Computed values

crystal & space group & theory & density of states within about 0.2 eV of the Fermi level [states/eV per atom] & shear modulus (Hill average) [GPa] & Young's modulus (Hill average) [GPa] & elastic constant C11 [GPa] & elastic constant C12 [GPa] & elastic constant C13 [GPa] \\
\hline
HfIn2C & P63/mmc, hexagonal & r2SCAN & 0.799 & 37.21 & 99.59 & 155.3 & 74.26 & 70.18 \\